## orthorhombic strontium vanadium nitride Sr3VN3 (#63)
HSE06 results
calculated E_g^dir: 2.233 eV

## C14H12O8S4 (P-1), at 1.5 GPa
r2SCAN+D4 results
calculated E_g^dir: 0.814 eV

## C14H8Se2 (P21/c), at 6 GPa
DD-r2SCANH results
calculated E_g^dir: 3.544 eV

## orthorhombic CFN (#44)
HSE03 results
calculated E_g^dir: 7.578 eV

## trigonal platinum thallium fluoride PtTl2F6 (#164), uniaxial strain ε = +1.5% along [1-100]
HSE06 results
calculated E_g^dir: 3.950 eV
median photon energy of the optical transitions: 8.565 eV

## tetragonal tin lead oxide Sn3Pb5O8 (#107)
HSE06 results
calculated E_g^dir: 1.477 eV
harmonic average of the effective mass of holes over crystal directions: 1.473 m_e
median photon energy of the optical transitions: 5.440 eV

## tetragonal CTe2 (#136)
evGW0@r2SCAN results
calculated E_g^dir: 2.515 eV

## GeCl3F3Si (C2/m), at 4 GPa
LC-ωPBE results
calculated E_g^dir: 11.92 eV